Computed values

HSE gives Cu₂GaSe₂S (Cc) a volume of 20.5 Å³/atom.